Simulation summary

PET-OMat-S (machine-learned potential) predicts that Ta2CrFe in Fm-3m (+3% biaxial strain in the (001) plane) has an energy relative to the unstrained cell of 32.66 meV/atom and a mean in-plane stress, positive in tension of 11.53 GPa.
optB88-vdW predicts that orthorhombic La2 Pd1 Si3 in No. 25 (+3% biaxial strain in the (001) plane, other dimensions held) has a density of states within about 0.2 eV of the Fermi level of 0.466 states/eV per atom.
DFT-r2SCAN gives InGaAlAs3 in Cm a lowest optical phonon at the zone centre (negative if imaginary) of 66.71 cm⁻¹, a mean lattice thermal conductivity at 300 K of 21.85 W/(m K) and a mean lattice thermal conductivity at 300 K with a single isotope of each element of 21.98 W/(m K).
LAK gives tetragonal Al1 Ca1 Lu2 O1 in No. 123 (on the lattice of CaY2AlO) a theoretical band gap of 0.00 eV.
DFT-r2SCAN predicts that tetragonal Al1 In1 Ir6 V4 in No. 139 has a theoretical band gap of 0.00 eV.
HSE06+BSE gives trigonal Ag1 F6 K1 Zr1 in No. 149 a binding energy of the lowest direct exciton of 3.145 eV and an energy of the lowest bright exciton of 4.573 eV.
DFT-PBEsol predicts that orthorhombic As1 Mg2 N3 in No. 36 has a hole mass (harmonic mean over directions) of 1.289 m_e, a shear modulus (Hill average) of 70.49 GPa, a Young's modulus (Hill average) of 180.1 GPa, a highest zone-centre vibration of the computed cell of 819.4 cm⁻¹, a Poisson's ratio (Hill average) of 0.278 and a longitudinal speed of sound in a polycrystal of 7.755 km/s.
DFT (LDA) gives tetragonal Au1 Co1 Sn4 in No. 123 a volume of 21.3 Å³ per atom.
DFT-r2SCAN gives In3AlSb2Te6 in C2/m a transverse speed of sound in a polycrystal of 1.778 km/s and an elastic Debye temperature of 187.0 K.
DFT-HSE06 gives trigonal Ge2 La1 Pt2 Sc1 in No. 164 (remark: without LO-TO splitting) a top optical phonon of 247 cm⁻¹.
PET-OMAD-S (machine-learned potential) predicts that tetragonal Hf1 Hg2 Zr3 in No. 99 has a bulk modulus of 104 GPa.
RS-DDH gives rhombohedral O4 Sc2 Zn1 in No. 160 (at 4 GPa) a theoretical smallest direct gap of 5.474 eV.